Simulation summary

formula & system & functional & remark & energy of the +2/+1 transition level relative to the valence-band edge of ZnO [eV] & energy of the +2/0 transition level relative to the valence-band edge of ZnO [eV] \\
\hline
O vacancy near the a-Al2O3/ZnO(11-20) interface & layer: amorphous Al2O3, distance from interface 1: 5.3 Å, bonded atoms: 3 Al & HISS & one site in one model; one charge is only metastable; includes a wider rearrangement of the stack; not converged with the cell's size; a lower structure may be missing; the same calculation in HSE06 missed its lab check & 5.19 & 4.28 \\